Simulation summary

## electron-induced heterolytic dissociation Co(CO)(NO)(N₂) → Co(NO)(N₂)⁻ + CO⁺ in the gas phase
ωB97M-V//ωB97X-D3(BJ) results
remark: not checked against measurements; spin-contaminated
reaction threshold energy from thermochemistry at 0 K: 14.36 eV

## fragmentation of gaseous SiH(NSi<sub>2</sub>H<sub>6</sub>) into SiH and NSi<sub>2</sub>H<sub>6</sub>⁻ upon electron capture
r²SCAN-D4//ωB97X-D3(BJ) results
remark: not checked against measurements
reaction threshold energy from thermochemistry at 0 K: 1.53 eV

## formation of the CHF<sub>2</sub>⁺/CF<sub>3</sub>⁻ ion pair in electron collisions with free C<sub>2</sub>HF<sub>5</sub> molecules, parent molecule: pentafluoroethane
PBE0-D3(BJ)//ωB97X-D3(BJ) results
remark: not checked against measurements
reaction threshold energy from thermochemistry at 0 K: 11.14 eV

## gas-phase reaction e + GaFBr<sub>2</sub> → GaFBr + Br⁺ + 2e
CCSD(T)//ωB97X-D3(BJ) results
remark: not checked against measurements
reaction threshold energy from thermochemistry at 0 K: 15.23 eV